orthorhombic Ag3In3SnSb (Pmm2) / r2SCAN meta-GGA / density of states within about 0.2 eV of the Fermi level 0.354 states/eV per atom
orthorhombic GeSi2O6 (C222), +2% (010) biaxial strain / DFT (PBEsol) / lattice constant a 5.246 Å / lattice constant b 8.823 Å / lattice constant c 5.782 Å / density 2.789 g/cm³ / mean distance to the nearest neighbour 1.638 Å / shortest distance from Si to its first shell of neighbours 1.625 Å
rhombohedral MgZn5O6 (R3) / SevenNet-0 (machine-learned potential) / shear modulus (Hill average) 40.49 GPa / Young's modulus (Hill average) 110.1 GPa / elastic constant C11 186.6 GPa / elastic constant C12 111.2 GPa / elastic constant C13 94.84 GPa / elastic constant C33 200.7 GPa
monoclinic NbVO5 (Cm), +1.5% (001) biaxial strain / PET-OMAD-S (machine-learned potential) / energy relative to the unstrained cell 5.577 meV/atom / mean in-plane stress, positive in tension 4.587 GPa